First-principles data

## FePC (space group R-3m)
rev-vdW-DF2 results
density of states within about 0.2 eV of the Fermi level: 0.488 states/eV per atom
spin polarisation near the Fermi level: 28.53 %
largest spin moment on one atom: 1.093 μB

## 1T-PtSe2 (space group P-3m1), -0.75% biaxial strain in the (0001) plane
optB88-vdW results
remark: doubtful: it relaxed to a cell whose proportions differ from the given one's by over 8%
density of states within about 0.2 eV of the Fermi level: 0.157 states/eV per atom
energy relative to the unstrained cell: 1.106 meV/atom
mean in-plane stress, positive in tension: -1.154 GPa

## Tl3InGa2C3 (space group P-62m)
PBE results
density of states within about 0.2 eV of the Fermi level: 0.289 states/eV per atom

## RuPdZnPb (space group P4mm), (001) in-plane biaxial strain of -0.8%
PBE results
density of states within about 0.2 eV of the Fermi level: 0.432 states/eV per atom
mean Fermi velocity: 4.789 10⁵ m/s
mean in-plane stress, positive in tension: -1.164 GPa

## Hf₃TiB₄ (space group Cmmm)
r2SCAN results
density of states within about 0.2 eV of the Fermi level: 0.499 states/eV per atom

## NbO₂, 2D slab, -0.8% uniaxial strain along the shortest lattice vector
r2SCAN results
remark: doubtful: the cells may differ in a second way, such as a distortion that only some of them made, so their differences needn't come from the stated change
density of states within about 0.2 eV of the Fermi level: 0.466 states/eV per atom
energy relative to the unstrained cell: -6.687 meV/atom
uniaxial stress, positive in tension: 0.098 N/m

## MoW3 (space group Fm-3m)
r2SCAN results
density of states within about 0.2 eV of the Fermi level: 0.470 states/eV per atom

## bcc Fe
PBEsol results
density of states within about 0.2 eV of the Fermi level: 0.940 states/eV per atom
mean Fermi velocity: 4.131 10⁵ m/s
spin polarisation near the Fermi level: 46.57 %
shear modulus (Hill average): 105.2 GPa
Young's modulus (Hill average): 273.8 GPa
elastic constant C11: 329.8 GPa
measured: shear modulus 82 GPa (α, 293 K), Young's modulus 211 GPa (electrolytic iron), C11 237 GPa (α, bcc, single crystal, 298 K)